{"compound": "LiLaGe₂", "space_group": "Pnma, #62", "method": "HSE06", "density of states within about 0.4 eV of the Fermi level [states/eV per atom]": 0.213}